## Si44N62H26 model of a-SiN:H with 20% hydrogen content, reaction Si-N + HBr → Si-Br + H-N of one molecule with one Si-N bond, at one 1.74 Å bond picked for a low transition state, with the attacked Si bonded to 4 N, and the leaving N to 1 H and 2 Si at angles of 115° and 124° to the bond, in the product
r²SCAN+rVV10 results
remark: the glass is a bond-switching model; the molecule falls apart with no barrier; the attacked bond doesn't fully break
distance from the attacked Si to the leaving N: 1.96 Å
distance from the attacked Si to the molecule's Br: 2.53 Å
distance from the molecule's Br to the transferred H: 2.52 Å
distance from the leaving N to the transferred H: 1.03 Å

## β-Si3N4 (P63/m), C on Si's site next to P on Si's site, charge +1, Cs symmetry, local vibrational mode: the highest of 5, mainly a stretch of N-C
PBEsol at r²SCAN's lattice results
harmonic wavenumber: 1279 cm-1

## a-HfO2 with a surface OH coverage of 6.7 per nm², inhibitor layer of acetic acid (bound by AcOH + OH* → C2H3O2* + H2O), 1.19 nm² cell
optB88-vdW//r²SCAN+rVV10 results
remark: r2SCAN+rVV10 missed its lab check on layers' densities and losses; one patch of a glass that a learned potential made
saturation coverage (until sites run out or further molecules gain over 1.0 eV less than the first): 6.7 molecules per nm²

## NH2-terminated α-cristobalite SiO2(101) surface (4.9 groups per nm²), reaction N-H* + AlMe2(OiPr) → N-AlMe(OiPr)* + CH4 (first ligand exchange), 1.63 nm² cell
ωB97M-V//r²SCAN+rVV10 with a CCSD(T) cluster correction results
remark: r2SCAN+rVV10 missed its lab check on barriers; the surface is metastable, as it has a lower form
activation barrier (from the adsorbed state): 1.48 eV
transition-state energy (relative to the separated reactants): -0.16 eV
reverse barrier (from the adsorbed products): 2.29 eV

## bare Cu(111) surface, band of the antisymmetric deformation of CH3 bonded to C (2 modes per cell) at the reacting site after the step EtSH → SEt* + H* (EtSH dissociates at a bond to H), 0.9 nm² cell
rev-vdW-DF2 results
remark: not checked against measurements; the product may have lower forms
infrared intensity (per cell, field normal to the surface): 7.9 km/mol

## fragmentation of a free RhH molecule into atomic rhodium and the H⁻ anion upon electron capture
PBE0-D3(BJ)//ωB97X-D3(BJ) results
remark: not checked against measurements; a ground state's spin is unsure; an atom's spin-orbit lowering may be too small
thermochemical threshold energy at 0 K: 2.22 eV

## amorphous In-Zn oxide (In:Zn = 1:2), In atom (bonded to 5 O; 3.88 Å from the defect) at an O vacancy (charge +2; the missing O was bonded to 3 In and 1 Zn; nearest metals In at 2.3 Å, Zn at 2.5 Å, In at 2.7 Å, In at 3.2 Å and In at 3.3 Å)
DFT (r2SCAN) results
remark: not checked against measurements; a learned potential made the glass; without the cell's charged background, about 0.2 eV higher per unit of positive charge; with the core hole its sign may differ
initial-state In 1s binding-energy shift (relative to its element's mean in the defect-free film): 0.21 eV
initial-state In 1s binding-energy shift (relative to the same atom without the defect): 0.09 eV

## gas-phase reaction Ti(iBu)4 → TiH(iBu)3 + Me2C=CH2
r²SCAN-D4//PBE0-D3(BJ) results
remark: not checked against measurements
reaction enthalpy at 298 K: 120.7 kJ/mol

## an O vacancy with added 2 H near the interface of amorphous HfO2 on amorphous SiO2, 0.3 Å into the amorphous HfO2 from interface 1
DFT (r2SCAN) results
remark: one site in one model; the same calculation in HSE06 missed its lab check
transition level above valence band of amorphous HfO2 (+2/0): 2.06 eV

## association complex formed by WF6 and AlI3 in the gas phase before they exchange ligands to yield WF5I and AlFI2, singlet
PW6B95-D3(BJ)//ωB97X-D3(BJ) results
remark: not checked against measurements
enthalpy at 298 K relative to the separated reactants: -29.5 kJ/mol

## diamond cubic Si, antimony–vacancy pair (Va_{Si}–Sb_{Si}), in the lowest form on its migration path
DFT-PBEsol results
remark: a rival form or path lies close; the same calculation in r2SCAN missed its lab check
lowest principal value of the elastic dipole (positive if it expands the crystal) (charge +1, Fermi level at the valence band top): -10.1 eV
middle principal value of the elastic dipole (positive if it expands the crystal) (charge +1, Fermi level at the valence band top): -10.1 eV
highest principal value of the elastic dipole (positive if it expands the crystal) (charge +1, Fermi level at the valence band top): 4.3 eV

## gas-phase reaction MoO2Br2 + SiH(OSiH3)3 → MoO2(Si(OSiH3)3)Br + HBr, second reactant: a molecular model of a hydride; surface modeled: silica
ωB97X-D3(BJ) results
remark: another of the model's groups binds in the highest saddle, which may lie too low
activation entropy at 298 K and 1 bar (from separated reactants, singlet path): -200.7 J/(mol K)
zero-point contribution to the activation enthalpy (from separated reactants, singlet path): -4.0 kJ/mol